{"formula": "Sr3HfGe2O9", "sg": "P-3m1", "case": "substitutional Bi on the Ge site (Bi_{Ge}), 1 in 6", "xc": "MS-B86bl", "total magnetization of the cell [μB]": 0.926, "max. atomic spin moment m_s [μB]": 0.223}
{"formula": "Rh2Pd13 intermetallic", "sg": "P-1", "case": "substitutional Au on the Rh site (Au_{Rh}), 1 in 4", "xc": "hybrid DFT (HSE06)", "remark": "doubtful", "total magnetization of the cell [μB]": 15.83, "max. atomic spin moment m_s [μB]": 1.669}